First-principles data

We ran r²SCAN on HSE06 geometries on Mg on Hf's site next to Si on Hf's site in HfO2 (Pca21) (charge -1, spin 1/2, about C1 symmetry) (remark: this charge is never the stable one; the electron may be partly the host's own) and found that its net spin magnetization summed over all Hf sites is -0.01 electrons, its net spin magnetization summed over all Mg sites is 0.00 electrons, its net spin magnetization summed over all O sites is 1.02 electrons and its net spin magnetization summed over all Si sites is -0.01 electrons.
When the La$_{Hf}$-N$_{O}$ associate in hafnium zirconate (Pc) (spin-1/2 center of approximate C1 symmetry in the +1 charge state, on the O site bonded to 2 Hf and 2 Zr (mean bond length 2.19 Å), polar o-phase, Hf and Zr ordered on alternate (001) planes) is calculated with HSE06 (remark: this charge is never the stable one), the net spin magnetization summed over all Hf sites is 0.00 electrons, the net spin magnetization summed over all La sites is 0.00 electrons, the net spin magnetization summed over all N sites is 0.67 electrons, the net spin magnetization summed over all O sites is 0.34 electrons and the net spin magnetization summed over all Zr sites is 0.00 electrons.